Formula & Space group & System & Theory & Remark & Result \\
\hline
Sb$_2$SeTe$_2$ & R3m & 2D slab, 3-layer & PBEsol+D3(BJ) & doubtful & ionization potential 4.19 eV \\
3C-SiC & F-43m & (110) surface, 9.2 Å film, hydrogen-capped & LDA & - & surface energy relative to the bulk and H2 molecules -0.234 J/m² \\
TiSiC$_2$ & P6$_3$mc & neutral Si-on-C antisite (SiC) (next to 3 Si and 1 Ti), 32-atom supercell, elemental reference states & PBE & doubtful: it includes the strain energy of another functional's geometry & formation energy 2.97 eV \\
Na$_6$SbBi (11-20) & P-6m2 & d$_{slab}$ = 13.6 Å & r²SCAN & - & ionization potential 3.62 eV \\